- SiSe2 (silicon(IV) selenide) [P-4m2, #115], atomically thin sheet, 2 layers: rVV10 IP 4.89 eV
- PtSe2 (platinum(IV) selenide), atomically thin sheet: DFT-LDA IP 5.90 eV
- Ga3BN3P [P3m1], (11-20) surface, 6.4 Å film: HISS IP 5.92 eV
- PbSe [P63/mmc], (10-10) surface, 7.3 Å film: DFT (PBEsol) IP 4.76 eV
- barium indium arsenide (Ba3In2As4) [C2/m, #12], (010) surface plane, 8.8 Å film: HSE06 hybrid DFT IP 4.07 eV
- strontium indium aluminum telluride (SrInAlTe4), film with its surfaces parallel to the (100) planes, about 12 Å thick (on the ordered crystal's own axes), with S for the outermost Te: HSE06 hybrid DFT IP 5.83 eV
- (11-20)-oriented Ga4NP2As surface [P3m1, #156], 3.7 Å film: DFT-LDA IP 5.76 eV
- (100)-oriented Rb2VCl3F surface [Immm, #71], 8.4 Å film: r2SCAN meta-GGA (remark: not the ground state) IP 2.86 eV
- niobium tungsten oxide (Nb2W2O11) [R-3m, #166], atomically thin sheet, 2 layers: DFT-LDA IP 9.22 eV
- Sc2S3 (discandium trisulfide) [Fddd, #70], (001) surface plane, 10.9 Å film: r2SCAN+D3(BJ) IP 5.82 eV
- Ge2SnF8, atomically thin sheet: DFT (PBEsol) IP 7.10 eV
- UNI [P4/nmm, #129], atomically thin sheet, 2 layers: HISS IP 5.73 eV
- (11-20)-oriented CdIn4As4Se surface [R3m, #160], 4.3 Å film: DFT (PBEsol) IP 5.17 eV
- MgPSe3, selenium-site tellurium (Te_Se) in a sheet, 1 in 24: rev-vdW-DF2 IP 6.01 eV
- (11-20)-oriented Sc4C2SSe surface [P-6m2, #187], 3.4 Å film: DFT-LDA IP 4.66 eV
- tantalum tin oxide (Ta2SnO6) [C2/m, #12], (110) surface plane, 10.6 Å film: BEEF-vdW IP 7.45 eV
- barium scandium copper selenide (BaScCuSe3) [P21/m, #11], (010) surface plane, 6.0 Å film: HSEsol IP 4.97 eV
- tantalum vanadium molybdenum oxide (TaVMo2O11) [R3m, #160], atomically thin sheet, 1 layer: rev-vdW-DF2 (remark: doubtful) IP 8.92 eV
- (110)-oriented cubic caesium silver iron chloride surface, 10.7 Å film: r2SCAN meta-GGA (remark: not the ground state) IP 6.19 eV
- (100)-oriented Zn4STe3 surface [I-42m, #121], 14.7 Å film: DFT (PBEsol) IP 4.83 eV
- scandium aluminum nitride (ScAlN2) [P4/nmm, #129], (001) surface plane, 8.4 Å film: r2SCAN meta-GGA IP 3.16 eV
- Mo2S3Te [Pmc21, #26], atomically thin sheet, 1 layer: rVV10 (remark: doubtful) IP 6.11 eV
- francium palladium hydride (Fr2PdH6) [Fm-3m, #225], (110) surface plane, 6.4 Å film: MS1 IP 5.16 eV
- GeSi2 [I41/amd], (110) surface, 9.6 Å film, hydrogen-capped: r2SCAN+rVV10 IP 5.10 eV
- SnTaNbO6 [Cm], (010) surface, 3.8 Å film: DFT (PBEsol) IP 6.61 eV
- Mo2S3Se [Pmc21, #26], atomically thin sheet, 3 layers: HSE06+D3 (remark: doubtful) IP 6.21 eV
- α-tin(II) oxide, atomically thin sheet, 1 layer: r2SCAN+D3(BJ) IP 5.79 eV; vs measured: SnO (P4/nmm): ionisation energy 4.65 eV (film, p-type, measured in air, photoelectron spectroscopy in air)
- Ga2AlN2As [Imm2], (100) surface, 3.4 Å film: HSE06 hybrid DFT IP 4.36 eV
- rubidium indium iodide (RbIn4I5), film with its surfaces parallel to the (100) planes, about 11 Å thick ({310} on the underlying cubic axes), with Au for the outermost In: HSEsol IP 5.25 eV
- Bi2In2Sb2Te9 [Cm, #8], atomically thin sheet, 1 layer: MS1 IP 5.08 eV
- SrSeO3 (strontium selenite) [P21/m, #11], (001) surface plane, 18.7 Å film: HSE06 hybrid DFT IP 6.43 eV
- In2Al2P3As [P3m1], (11-20) surface, 8.1 Å film: DFT (PBEsol) IP 5.54 eV